First-principles data

Calculations on the initial uptake of bis(acetylacetonato)dioxomolybdenum with no inhibitor on Cu2O(100) with 5.6 bridging OH per nm² (a model of copper's native oxide) versus amorphous Si3N4 with 4.3 NH2 and 4.3 NH per nm² (precursor partial pressure 10 Pa) with transition-state theory on HSE06-D3(BJ)//r2SCAN+rVV10 (no better than guessing on published processes) (remark: r2SCAN+rVV10 missed its lab check on sticking probabilities; first steps on ideal surfaces, not a film's selectivity; one patch of a glass that a learned potential made; the slab has a lower form; this approach missed its lab check on selectivity; uptake on Si3N4 may be too low; uptake on oxidised Cu may be too high) yield a log10 of the uptake rate on oxidised Cu over that on Si3N4 (150 °C) of 0.0, a log10 of the uptake rate on oxidised Cu over that on Si3N4 (250 °C) of 0.4 and a log10 of the uptake rate on oxidised Cu over that on Si3N4 (350 °C) of 1.0.